* IrPt2Sc4Zn (R-3m), point defect Sc(Pt)^{0}, calculated in a cell of 32 atoms: r²SCAN average outward displacement of the defect's nearest neighbors 0.112 Å, maximum host-atom displacement 0.181 Å
* FeNi6Pd (P-6m2), point defect V(Ni)^{0} (site 1 of 2), calculated in a cell of 24 atoms: GGA-PBEsol average outward displacement of the defect's nearest neighbors -0.022 Å, maximum host-atom displacement 0.131 Å
* ordered HfS0.6SeTe0.4 (P3m1), point defect S(Se)^{0} (site 5 of 5), calculated in a cell of 45 atoms: r²SCAN+D3(BJ) average outward displacement of the defect's nearest neighbors -0.034 Å, maximum host-atom displacement 0.034 Å
* Al3Pu (Pm-3m), point defect V(Al)^{0}, calculated in a cell of 32 atoms: GGA-PBEsol average outward displacement of the defect's nearest neighbors 0.001 Å, maximum host-atom displacement 0.051 Å
* In3Ga4Sb7 (I-4m2), neutral Sb vacancy (site 3 of 4), 28-atom cell: r²SCAN average outward displacement of the defect's nearest neighbors -0.163 Å, maximum host-atom displacement 0.222 Å
* ordered Mg0.125Zn0.875S0.125Se0.875 (Cm), point defect V(Se)^{0} (site 5 of 5), calculated in a cell of 32 atoms: r²SCAN average outward displacement of the defect's nearest neighbors -0.270 Å, maximum host-atom displacement 0.708 Å
* HgPb5Te6 (C2/m), point defect V(Te)^{0} (site 2 of 2), calculated in a cell of 36 atoms: GGA-PBEsol (remark: doubtful: the cell's symmetry or starting geometry may have kept it from a lower structure) average outward displacement of the defect's nearest neighbors 0.128 Å, maximum host-atom displacement 0.221 Å
* Ba6Mg7 (R-3m), point defect V(Ba)^{0} (15-fold site), calculated in a cell of 26 atoms: r²SCAN average outward displacement of the defect's nearest neighbors 0.038 Å, maximum host-atom displacement 0.158 Å
* Pt8Sr3Zn (Cm), point defect V(Pt)^{0} (site 2 of 4), calculated in a cell of 36 atoms: r²SCAN average outward displacement of the defect's nearest neighbors 0.029 Å, maximum host-atom displacement 0.138 Å
* Ca2PdCuAl4 (Amm2), neutral Pd vacancy, 32-atom cell: r²SCAN average outward displacement of the defect's nearest neighbors -0.035 Å, maximum host-atom displacement 0.186 Å
* ordered InAs0.75Sb0.25 (P-4m2), point defect V(Sb)^{0}, calculated in a cell of 32 atoms: r²SCAN average outward displacement of the defect's nearest neighbors -0.318 Å, maximum host-atom displacement 0.318 Å
* ordered Zn0.25Cd0.75Se (P-43m), point defect Zn(Cd)^{0}, calculated in a cell of 32 atoms: r²SCAN average outward displacement of the defect's nearest neighbors -0.162 Å, maximum host-atom displacement 0.162 Å
* Cu3IrMg4 (P4/mmm), point defect Cu(Ir)^{0}, calculated in a cell of 32 atoms: r²SCAN average outward displacement of the defect's nearest neighbors 0.008 Å, maximum host-atom displacement 0.065 Å
* Ag5Pd6Sn (P2/m), point defect V(Pd)^{0} (next to 6 Ag, 4 Pd and 2 Sn), calculated in a cell of 24 atoms: r²SCAN average outward displacement of the defect's nearest neighbors -0.036 Å, maximum host-atom displacement 0.103 Å
* Au6MgZr (C2/m), point defect Au(Zr)^{0}, calculated in a cell of 32 atoms: r²SCAN average outward displacement of the defect's nearest neighbors 0.010 Å, maximum host-atom displacement 0.047 Å
* Cd5MgSeTe5 (Pm), point defect V(Cd)^{0} (site 3 of 5), calculated in a cell of 24 atoms: GGA-PBEsol average outward displacement of the defect's nearest neighbors -0.253 Å, maximum host-atom displacement 0.295 Å
* ordered Zr0.5Ti0.5GeTe (P4mm), point defect V(Ti)^{0}, calculated in a cell of 24 atoms: GGA-PBEsol average outward displacement of the defect's nearest neighbors -0.011 Å, maximum host-atom displacement 0.088 Å
* Mn2Zr2CGe2 (I4/mmm), neutral C vacancy, 35-atom cell: r²SCAN average outward displacement of the defect's nearest neighbors -0.069 Å, maximum host-atom displacement 0.076 Å
* WRh5 (P-62m), neutral W vacancy, 36-atom cell: r²SCAN average outward displacement of the defect's nearest neighbors 0.011 Å, maximum host-atom displacement 0.040 Å
* Fe4ScSi2 (P42/mnm), point defect V(Fe)^{0}, calculated in a cell of 28 atoms: GGA-PBEsol average outward displacement of the defect's nearest neighbors -0.049 Å, maximum host-atom displacement 0.152 Å
* Ge2Sn (Pmm2), point defect V(Ge)^{0} (site 4 of 8), calculated in a cell of 24 atoms: r²SCAN average outward displacement of the defect's nearest neighbors -0.216 Å, maximum host-atom displacement 0.367 Å
* AsCo3O8 (R-3m), point defect V(As)^{0}, calculated in a cell of 48 atoms: r²SCAN average outward displacement of the defect's nearest neighbors 0.161 Å, maximum host-atom displacement 0.203 Å
* La2Cu3Ga4Ge (P-4m2), neutral Cu vacancy (4-fold site), 40-atom cell: r²SCAN average outward displacement of the defect's nearest neighbors 0.086 Å, maximum host-atom displacement 0.104 Å
* Al4AsGa2Sb5 (P3m1), point defect Ga(Al)^{0} (site 3 of 4), calculated in a cell of 36 atoms: r²SCAN average outward displacement of the defect's nearest neighbors 0.007 Å, maximum host-atom displacement 0.014 Å
* NbPd14Zn (P4/mmm), point defect V(Pd)^{0} (site 4 of 5), calculated in a cell of 32 atoms: r²SCAN average outward displacement of the defect's nearest neighbors -0.060 Å, maximum host-atom displacement 0.087 Å
* CuMgNiY (F-43m), point defect Mg(Cu)^{0}, calculated in a cell of 32 atoms: r²SCAN average outward displacement of the defect's nearest neighbors 0.094 Å, maximum host-atom displacement 0.114 Å
* Pt2S3Se3Ti (Cm), point defect Se(Pt)^{0} (next to 3 S and 3 Se), calculated in a cell of 27 atoms: r²SCAN+D3(BJ) average outward displacement of the defect's nearest neighbors 0.098 Å, maximum host-atom displacement 0.162 Å
* BaH4O3 (Pmc21), point defect V(H)^{0} (site 3 of 3), calculated in a cell of 32 atoms: HSE average outward displacement of the defect's nearest neighbors -0.178 Å, maximum host-atom displacement 0.388 Å
* Au3Ag2Bi3 (P63/mcm), neutral Ag-on-Au antisite, 32-atom cell: r²SCAN (remark: doubtful: the cells may differ in a second way, such as a distortion that only some of them made, so their differences needn't come from the stated change) average outward displacement of the defect's nearest neighbors -0.026 Å, maximum host-atom displacement 0.252 Å
* MoSSe9Ta4 (R3m), point defect S(Se)^{0} (site 2 of 9), calculated in a cell of 45 atoms: r²SCAN+D3(BJ) average outward displacement of the defect's nearest neighbors -0.042 Å, maximum host-atom displacement 0.046 Å
* RuTa15 (Pm-3m), point defect V(Ta)^{0} (site 3 of 4), calculated in a cell of 32 atoms: r²SCAN average outward displacement of the defect's nearest neighbors -0.131 Å, maximum host-atom displacement 0.133 Å
* La2Pt5Zn5 (Pmmm), point defect V(La)^{0} (next to 10 Pt and 8 Zn), calculated in a cell of 24 atoms: r²SCAN average outward displacement of the defect's nearest neighbors -0.020 Å, maximum host-atom displacement 0.071 Å